Formula	Symmetry	Case	Method	Result
NiGdGe	P6₃/mmc, No. 194	-	r2SCAN meta-GGA	DOS within ~0.4 eV of E_F 0.724 states/eV per atom; spin polarization near the Fermi level -7.51 %; largest on-site spin moment 6.822 μB
ZnRbAs	P6₃/mmc, No. 194	-	DFT-LDA	highest zone-center phonon frequency of the computed cell 248.1 cm-1
Ni₂Co₃Fe₃	P2/m, No. 10	1/1 superlattice	DFT-LDA	computed band gap 0.00 eV
ZnAg₄Sr₂Ge₃	P-4m2, No. 115	-	vdW-DF3-opt1	DOS within ~0.4 eV of E_F 0.449 states/eV per atom
Ba₂Sr₂SbBiO	I4mm, No. 107	1/1 superlattice	MACE-MPA-0 (machine-learned potential)	polycrystalline shear modulus in the Voigt-Reuss-Hill approximation 19.10 GPa; Hill Young's modulus E_H 47.71 GPa; elastic stiffness c11 57.45 GPa; elastic stiffness c12 17.57 GPa; elastic stiffness c13 18.45 GPa; elastic stiffness c33 61.53 GPa
ordered Ta₀.₅Nb₀.₅MoC	P3m1, No. 156	-	r2SCAN meta-GGA	enthalpy of formation -0.42 eV/atom
InHfN₂	P4/nmm, No. 129	2/2 superlattice	TASK	DOS within ~0.4 eV of E_F 0.147 states/eV per atom
Fe2CoPdNi4	P4/mmm	1 + 1 superlattice	DFT (PBEsol)	calculated density 9.488 g/cm³; average nearest-neighbor distance 2.475 Å; unit-cell parameter a 5.023 Å; unit-cell parameter c 3.551 Å; avg. distance from Pd to its 12 NNs 2.533 Å; avg. distance from Co to its 12 NNs 2.490 Å
Pt₂Pd₂V	P4/n, No. 85	2/2 superlattice	DFT (PBEsol)	average volume per atom 14.4 Å^3/atom
InAuHf	F-43m, No. 216	-	WC	electron effective mass m* 0.30 m_0
ZnHf₂	I4/mmm, No. 139	-	DFT (PBEsol)	enthalpy of formation -0.17 eV/atom
ordered Sr₀.₅Ca₀.₅GeN	P4mm, No. 99	1/1 superlattice	r2SCAN meta-GGA	average volume per atom 17.3 Å^3/atom